Calculated properties

Task: estimate the r2SCAN result for RaHfO₃ (Pm-3m).
Answer: D_calc 10.01 g/cm3, E_hull (compound itself excluded from the hull) -55 meV per atom and energy of cohesion 6.84 eV/atom

Q: What does r2SCAN give for Fe₂BiO (P2₁/m)?
A: The D_calc is 7.57 g/cm3, the E_hull (compound itself excluded from the hull) is 339 meV per atom, the energy of cohesion is 3.99 eV/atom and the D(EF) is 0.38 per eV per atom.

Task: estimate the r2SCAN result for NiCu7 (Fm-3m).
Answer: D_calc 9.27 g/cm3, E_hull (compound itself excluded from the hull) 6 meV per atom, energy of cohesion 3.98 eV/atom and D(EF) 0.30 per eV per atom

Task: estimate the r2SCAN result for LuMn₅Al₇ (Imm2).
Answer: D_calc 5.31 g/cm3, E_hull (compound itself excluded from the hull) 60 meV per atom, energy of cohesion 3.82 eV/atom and D(EF) 0.51 per eV per atom

Q: What does r2SCAN give for stannite Cu₂HgSnSe₄?
A: The D_calc is 6.41 g/cm3, the E_hull (compound itself excluded from the hull) is -1 meV per atom, the energy of cohesion is 3.04 eV/atom and the D(EF) is 0.01 per eV per atom.
Experimentally, it has a density of 6.47 g/cm³ (tetragonal).

Q: What does r2SCAN give for CaLaPt (Pnma)?
A: The D_calc is 7.42 g/cm3, the E_hull (compound itself excluded from the hull) is 53 meV per atom, the energy of cohesion is 4.73 eV/atom and the D(EF) is 0.89 per eV per atom.

Task: estimate the r2SCAN+U result for Bi₄Ti₃O₁₂ (Cc).
Answer: D_calc 7.95 g/cm3 and E_hull (compound itself excluded from the hull) -13 meV per atom
In experiments on Bi4Ti3O12 (orthorhombic, Aea2), the density is 7.85 g/cm³.

Q: What does r2SCAN give for RbScO₂ (R-3m)?
A: The D_calc is 4.60 g/cm3, the E_hull (compound itself excluded from the hull) is -22 meV per atom and the energy of cohesion is 5.53 eV/atom.

Task: estimate the r2SCAN result for Sr₂Nb₅O₉ (P4/mmm).
Answer: D_calc 6.28 g/cm3, E_hull (compound itself excluded from the hull) 17 meV per atom, energy of cohesion 6.62 eV/atom and D(EF) 0.15 per eV per atom

Task: estimate the r2SCAN result for Li₂BaTe₂ (Pnma).
Answer: D_calc 4.58 g/cm3, E_hull (compound itself excluded from the hull) 25 meV per atom and energy of cohesion 3.49 eV/atom

Q: What does r2SCAN give for Cs₂Te₂ (Pbam)?
A: The D_calc is 4.71 g/cm3, the E_hull (compound itself excluded from the hull) is -33 meV per atom and the energy of cohesion is 2.56 eV/atom.

Q: What does r2SCAN give for La₃Mg₃Ni₂ (C2/m)?
A: The D_calc is 4.99 g/cm3, the E_hull (compound itself excluded from the hull) is 22 meV per atom, the energy of cohesion is 3.47 eV/atom and the D(EF) is 0.72 per eV per atom.

Task: estimate the r2SCAN result for NaCo₄As₁₂ (Im-3).
Answer: D_calc 6.81 g/cm3, E_hull (compound itself excluded from the hull) 15 meV per atom, energy of cohesion 3.48 eV/atom and D(EF) 0.32 per eV per atom

Task: estimate the r2SCAN result for BiZrO₄ (P-1).
Answer: D_calc 7.60 g/cm3, E_hull (compound itself excluded from the hull) 44 meV per atom and energy of cohesion 5.60 eV/atom

Task: estimate the r2SCAN result for NbFeB (Cmcm).
Answer: D_calc 7.63 g/cm3, E_hull (compound itself excluded from the hull) 53 meV per atom, energy of cohesion 6.26 eV/atom and D(EF) 0.29 per eV per atom

Q: What does r2SCAN+U+rVV10 give for MgMo₂O₄ (Fd-3m)?
A: The D_calc is 5.54 g/cm3 and the E_hull (compound itself excluded from the hull) is 6 meV per atom.

Q: What does r2SCAN+U give for CaMnSiO₄ (Pnma)?
A: The D_calc is 3.47 g/cm3.
As measured, it has a density of 3.41 g/cm³ (glaucochroite).

Q: What does r2SCAN+U give for Co3(BO3)(PO4) (Cm)?
A: The D_calc is 4.14 g/cm3 and the E_hull (compound itself excluded from the hull) is 5 meV per atom.

Task: estimate the r2SCAN result for SrZnSn₂ (P2₁/m).
Answer: D_calc 5.93 g/cm3, E_hull (compound itself excluded from the hull) 14 meV per atom, energy of cohesion 2.91 eV/atom and D(EF) 0.23 per eV per atom

Q: What does r2SCAN give for Al₄B₆O₁₅ (R3)?
A: The D_calc is 2.80 g/cm3, the E_hull (compound itself excluded from the hull) is -6 meV per atom and the energy of cohesion is 6.65 eV/atom.

Task: estimate the r2SCAN result for Sc₂GeSe (R-3m).
Answer: D_calc 4.80 g/cm3, E_hull (compound itself excluded from the hull) 2 meV per atom, energy of cohesion 5.04 eV/atom and D(EF) 0.15 per eV per atom

Q: What does r2SCAN give for Zn₂TiON₂ (Cmc2₁)?
A: The D_calc is 5.09 g/cm3, the E_hull (compound itself excluded from the hull) is 18 meV per atom and the energy of cohesion is 4.58 eV/atom.

Q: What does r2SCAN give for Sc₃ZnC (Pm-3m)?
A: The D_calc is 3.89 g/cm3, the E_hull (compound itself excluded from the hull) is 9 meV per atom, the energy of cohesion is 4.75 eV/atom and the D(EF) is 0.59 per eV per atom.

Q: What does r2SCAN give for Rb₃AsS₄ (I-43m)?
A: The D_calc is 2.99 g/cm3, the E_hull (compound itself excluded from the hull) is 48 meV per atom and the energy of cohesion is 3.12 eV/atom.